Computed values

With GGA-PBEsol, we obtain for monoclinic Cs2Cd2SnTe4 (space group C2/m, monoclinic) (-3% [100] uniaxial strain, lateral dimensions fixed) (remark: without LO-TO splitting) a highest optical phonon frequency at Γ of 161 cm^-1.

With GGA-PBEsol, we obtain for tetragonal Sr2Ge3Al5 (space group P-4m2, tetragonal) (remark: without LO-TO splitting) a highest optical phonon frequency at Γ of 324 cm^-1.